* freestanding ZrO2 membrane with (100) faces and 6 cation layers, derived from the polar oIII polymorph (Pca2_1), polar c direction, nothing adsorbed, each 51 Å² 1×2 cell with 1 O vacancy and 2 Nd in place of Zr, Nd in the second cation plane from the top: r2SCAN+rVV10 (remark: not checked against measurements) solution energy (taking up hexagonal Nd2O3 and giving off monoclinic ZrO2) 0.656 eV per Nd, change on doping in the vacuum-level step (face near the dopants minus far face) -0.67 eV